First-principles data

palladium thiophosphate (Pd₃P₂S₈) in P3̄m1, two-dimensional crystal, thickness 1 layer by PET-OMAD-S (machine-learned potential) (remark: doubtful: it includes the strain energy of another functional's geometry) -> formation energy -0.31 eV per atom
Ni₂Pt₄IrCoSi₈ in Cm by PBE -> formation energy -0.62 eV per atom
CuAl in R3̄m by r2SCAN (remark: doubtful: it includes the strain energy of another functional's geometry) -> formation energy -0.12 eV per atom [experiment: CuAl (η2, C2/m): formation enthalpy = -39.9 kJ/mol]
cubic barium dichloride in Fm3̄m by PBEsol -> formation energy -2.64 eV per atom [experiment: BaCl2 (C23, Pnma): formation enthalpy = -859.8 kJ/mol (298 K)]